| Compound | Symmetry | System | Method | Remark | Result |
|---|---|---|---|---|---|
| MoF6* → MoF5* + F* on Mo(321) precovered with 10.8 NH/nm² | - | 1.11 nm² cell | harmonic transition-state theory on RPBE//rev-vdW-DF2 | the layer rearranges into a higher form than its reference, and a lower one may exist; may be too fast, as any rise to the separated fragments isn't counted; further bonds break past the saddle | base-10 logarithm of the forward reaction rate constant in s⁻¹ at 200 °C -10.1; base-10 logarithm of the forward reaction rate constant in s⁻¹ at 300 °C -6.4; base-10 logarithm of the forward reaction rate constant in s⁻¹ at 400 °C -3.8; log10 of the probability of reaction per impinging gas molecule at 300 °C, provided the layer does not block it -6.6 |
| α-cristobalite SiO2(101) terminated by 4.9 non-geminal single silanol groups per nm² | - | reaction O-Mn(C5H5)* + H2 → O-MnH* + CpH (co-reactant's ligand exchange; following O-H* + MnCp2 → O-Mn(C5H5)* + CpH; the grafted Mn is bonded to one O and one OH of the surface), 1.63 nm² cell | r²SCAN+rVV10 | the reference surface isn't in its lowest form; the reference surface relaxed to a lower form | transition-state interatomic distance of the H–C bond made in the reaction 1.36 Å; transition-state interatomic distance of the Mn–H bond made in the reaction 1.82 Å; TS bond length of the H–H bond that is cleaved 1.12 Å; TS bond length r(Mn–C), shortest of 5 bonds broken in the reaction 2.35 Å; TS bond length r(Mn–C), longest of 5 bonds broken in the reaction 3.12 Å; lower bound on the imaginary vibrational wavenumber of the transition state 958 cm⁻¹ |
| H-covered Ge(001)-2×1 | - | reaction H* + H* → H2(g) (recombinative desorption) at facing atoms of two dimer rows (Ge-H and Ge-H), 2.56 nm² cell | r²SCAN+rVV10 | - | E_ZPE(TS) − E_ZPE(initial state) -0.15 eV; zero-point vibrational energy (ZPVE) correction to the reaction energy for forming the separated products -0.13 eV |
| the reaction AlH(CH3)2* → AlH(CH3)* + CH3* on Al/Ir-terminated IrAl(110) precovered with 7.8 Cl per nm² | - | 1.02 nm² cell | r²SCAN+rVV10//rev-vdW-DF2 | the same calculation in rev-vdW-DF2 missed its lab check on clean surfaces' barriers; the layer rearranges into a higher form than its reference, and a lower one may exist; the saddle has no imaginary mode on a rigid slab; the surface itself rearranges; the barrier may be too low, as DFT didn't follow the whole path | reverse barrier referenced to the products adsorbed separately 1.05 eV |
| β-SiC | - | Re replacing Si (Re_Si), charge +1, 2 unpaired electrons | r2SCAN meta-GGA | - | interatomic separation r(Re-C) for the 4 C atoms closest to Re 1.99 Å; Re–C stretching force constant for the 4 nearest C neighbors 14.8 eV/Å² |
| rhombohedral perovskite LaAlO3 | - | N replacing O complexed with F replacing O (N_O–F_O), charge 0, atom: F with 2 Al at 1.96 to 2.08 Å and 4 La at 2.60 to 2.87 Å, part of the defect | r²SCAN ΔSCF | such values missed their lab check, which had only other elements | F 1s core-level binding energy shift relative to substitutional F on the O site in charge state +1 -0.25 eV; F 1s initial-state CLS vs. F_O (q = +1) -0.21 eV; core-hole screening contribution to the F 1s binding-energy shift with respect to substitutional F_O with charge +1 -0.04 eV |
| Ru(dmpd)2 adsorbed on Ru(10-11) | - | dmpd: 2,4-dimethylpentadienyl | optB88-vdW//rev-vdW-DF2 | the same calculation in rev-vdW-DF2 missed its lab check | adsorption energy E_ads (negative = bound) -1.81 eV |
| AlN | - | Ru replacing Al (Ru_Al), charge +2, spin 1/2, about Cs symmetry, nucleus: Ru with 4 N at 1.86 to 1.96 Å, part of the defect and with the most spin | HSE06 hybrid DFT | transition-metal guests' couplings missed their lab check; the orbital term is left out, and may be large | weakest principal component of the ruthenium-101 hyperfine interaction -2.97 MHz; ¹⁰¹Ru HFC principal value A_i (middle in magnitude) 73.3 MHz; principal component of the ruthenium-101 hyperfine interaction with the greatest magnitude 100 MHz; core-polarization contribution to the ¹⁰¹Ru Fermi-contact hyperfine term 19.2 MHz |
| MgO | Fm-3m | N on O's site next to Sc on Mg's site, in its lowest form at each charge | HSE06 hybrid DFT | not checked against measurements | relaxation volume in charge state +1 with the Fermi level at the valence band maximum 7.4 Å^3; defect relaxation volume in charge state +1 at E_F = E_CBM 17.7 Å^3 |
| tetragonal MoSi2 | I4/mmm | Ir interstitial migration | PBEsol on r²SCAN geometries | not checked against measurements | migration barrier within the (001) plane 3.21 eV; upper limit on the migration energy for diffusion in all three dimensions 3.67 eV |
| amorphous In-Zn oxide (In:Zn = 5:1) | - | O atom (neighbours In at 2.17 Å (which has 5 O), In at 2.20 Å (5 O), In at 2.29 Å (5 O), In at 2.45 Å (5 O); 2.4 Å from the defect) at an O vacancy (charge +2; the missing O was bonded to 3 In; nearest metals In at 2.5 Å, In at 2.6 Å, In at 2.6 Å, In at 3.4 Å and In at 3.4 Å), 1 eV broadening, energy scale calibrated to ZnO's measured peak | LAK with a full core hole on r²SCAN geometries | such values missed their lab check; a learned potential made the glass | O K-edge absorption onset at a cross section of 0.25 Mb 531.39 eV; O K-edge XAS centroid (528–548 eV) 537.72 eV; O K-edge XANES peak energy (peak 1 of 3) 533.0 eV; O K-edge XAS peak position (peak 2 of 3) 536.8 eV; hν at O K-edge XAS peak 3 of 3 545.2 eV |
| a-In–Ga–Zn–O with cation ratio In:Ga:Zn = 2:1:2 | - | O atom (neighbours Ga at 1.85 Å (which has 5 O), Zn at 1.97 Å (4 O), In at 2.20 Å (6 O), In at 2.58 Å (6 O)), defect-free, quenched sample 6, 1 eV broadening, energy scale calibrated to ZnO's measured peak | LAK with a full core hole on r²SCAN geometries | not checked against measurements; a learned potential made the glass | O K-edge σ_abs at peak 1 of 3 1.05 Mb; O K-edge XAS intensity at the top of peak 2 of 3 (as a cross section) 0.72 Mb; maximum cross-section of the 3rd of 3 peaks in the O K-edge absorption spectrum 0.49 Mb |
| hexagonal CrSi2 | P6_222 | C40 structure | r2SCAN meta-GGA | - | q_Bader(Cr), 10-fold Si-coordinated site 0.37 e; Q_B of Si (5 Si + 5 Cr neighbours) -0.19 e |
| interstitial P in the Pd(100) subsurface | - | 1.6 P atoms/nm², most stable site up to 2.15 Å deep | r²SCAN+rVV10 on rescaled rev-vdW-DF2 geometries | the same calculation in rev-vdW-DF2 missed its lab check on pure metals; a host atom moved far off its site; metastable, as a structure with a displaced host atom lies lower | phosphorus absorption energy (gas reference: PH3 minus 3/2 H2, negative for exothermic uptake) -2.00 eV; energy relative to adsorbed P 1.08 eV |
| h-BN | - | Si replacing B complexed with C replacing N (Si_B–C_N), at the measured lattice, charge +1, spin 1/2, about Cs symmetry, nucleus: Si with 3 N at 1.67 to 1.94 Å and 1 C at 1.74 Å, part of the defect, 1.74 Å from the atom with the most spin | HSE06 hybrid DFT | the isotropic part lacks core polarization | smallest-magnitude principal value of the ²⁹Si hyperfine tensor 29.5 MHz; intermediate-magnitude principal value of the ²⁹Si hyperfine tensor 40.7 MHz; largest-magnitude principal value of the ²⁹Si hyperfine tensor 43.9 MHz |
| amorphous Si3N4 with 4.3 NH2/nm² and 4.3 NH/nm² | - | band of the antisymmetric deformation of CH3 bonded to N (12 modes per cell) at the reacting site after the step N-H* + Hf(NMe2)4 → N-Hf(NMe2)3* + HNMe2, 1.2 nm² cell | GGA-PBEsol | not checked against measurements; one small patch, and a learned potential made the glass; the product may have lower forms | integrated IR absorption intensity per cell, polarised along the surface normal 16 km/mol |